Computed values

Compound; Symmetry; Functional; G-modulus [GPa]; Modulus of elasticity [GPa]
Ba5Au6; Cmmm; r²SCAN; 15; 39